Calculated properties

r2SCAN predicts that the Ta6MoIr(101) surface (I4/mmm) (top layer Ta, then Ta and Mo and, on the other side, top layer Ta, then Ir) has an average surface energy of 3.10 J/m² and an azimuthally averaged mean surface stress (tensile > 0) of 2.5 N/m.
r²SCAN+rVV10 predicts that RbIn2TaBr8 (P2/m) has a distance to the convex hull of 92 meV/atom, an energy of cohesion of 3.27 eV per atom, a crystal density of 4.61 g/cm^3 and a formation energy E_f calculated with spin–orbit coupling (SOC) of -1.071 eV per atom.